| crystal | symmetry | case | theory | remark | result | experiment |
|---|---|---|---|---|---|---|
| cadmium mercury zinc selenide Cd<sub>2</sub>HgZnSe<sub>4</sub> | P-4m2 | - | hybrid DFT (HSE06) | - | calculated widest gap near the Fermi level 1.102 eV; calculated gap between filled and empty levels 1.102 eV | - |
| KAgSiF6 | P312 | neutral O interstitial, 27-atom cell, from the pure elements | hybrid DFT (HSE06) | doubtful: it includes the strain energy of another functional's geometry | defect formation energy 3.03 eV | - |
| LaMo2Si2C | P4/mmm | N substituting for C, 12.5% N | DFT (r2SCAN) | - | density of states within about 0.4 eV of the Fermi level 0.476 states/eV per atom | - |
| nickel indium tin antimonide Ni<sub>6</sub>In<sub>2</sub>SnSb | P-6m2 | - | hybrid DFT (HSE06) | - | density of states within about 0.4 eV of the Fermi level 0.398 states/eV per atom | - |
| Na4NiTeO6 | P-1 | neutral Na vacancy (site 1 of 5), 48-atom cell | r2SCAN+rVV10 | - | net spin moment of the cell 7 μB; largest spin moment on one atom 1.660 μB | - |
| yttrium tin arsenide Y<sub>10</sub>Sn<sub>3</sub>As<sub>3</sub> | P-62m | neutral H interstitial, 32-atom cell, from the pure elements | r2SCAN+D3(BJ) | - | defect formation energy -0.78 eV | - |
| CdInPS | R3m | - | hybrid DFT (HSE06) | - | lattice constant a 4.165 Å; lattice constant c 20.47 Å; density 4.701 g/cm³; mean distance to the nearest neighbour 2.537 Å; shortest distance between two atoms 2.532 Å | - |
| Hg3HfS2Cl6 | P21/c | Te substituting for Cl (site 2 of 3), 1 in 24 | DFT (r2SCAN) | - | net spin moment of the cell 1.005 μB; largest spin moment on one atom 0.407 μB | - |
| Zr2Pd4ZnAl | P-3m1 | In substituting for Pd (next to 4 Pd, 3 Zn and 4 Zr), 1 in 16 | DFT (PBEsol) | - | substitution energy 1.01 eV | - |
| Pd<sub>2</sub>Ag<sub>2</sub>Al intermetallic | I4/mmm | (110) facet, 8.2 Å film | MS0 | - | work function 4.49 eV | - |
| Au<sub>12</sub>CuIn<sub>3</sub> intermetallic | P4/mmm | neutral In-on-Au antisite (site 1 of 5), 32-atom cell | r2SCAN+SOC | doubtful | density of states within about 0.4 eV of the Fermi level 0.336 states/eV per atom | - |
| ordered Hf<sub>0.75</sub>Ti<sub>0.25</sub>N | Cmmm | - | DFT (r2SCAN) | - | lattice constant a 6.287 Å; lattice constant b 8.915 Å; lattice constant c 3.161 Å | - |
| CaNi<sub>3</sub>Al<sub>2</sub> intermetallic | P6/mmm | Sr atom occupying a Ca lattice site, 1 in 6 | PET-MAD-S 1.6 (machine-learned potential) | - | substitution energy 0.53 eV | - |
| Ca<sub>2</sub>YAu<sub>3</sub> intermetallic | Cmmm | neutral Ca monovacancy, 24-atom cell | DFT (r2SCAN) | - | largest shift of a host atom 0.696 Å | - |
| CoAsS | Pca2<sub>1</sub> | (010) facet, 16.5 Å film | hybrid DFT (HSE06) | - | calculated band gap 1.06 eV | bulk CoAsS (cobaltite, Pca21): band gap = 0.75 eV (298 K) |
| α-HgS | - | Nb atom occupying a Hg lattice site, 1 in 12 | rVV10 | - | calculated gap between filled and empty levels 0.000 eV | - |